First-principles data

K2TlAsCl6 (space group R3, #146) (+1.6% biaxial strain in the (11-20) plane) was studied in DD-RSH-CAM (remark: doubtful: the cells may differ in a second way, such as a distortion that only some of them made, so their differences needn't come from the stated change), where its theoretical band gap equals 4.32 eV.
CsCd4P3 (space group P4/mmm, #123) was studied in r2SCAN0, where its theoretical band gap equals 2.02 eV.
Al3B2As5 (space group Imm2, #44) (-1.5% biaxial strain in the (100) plane) was studied in PBE0, where its theoretical band gap equals 2.04 eV.
BaSr3Mg2As2P2 (space group Cm) was studied in ωB97X, where its theoretical band gap equals 5.98 eV.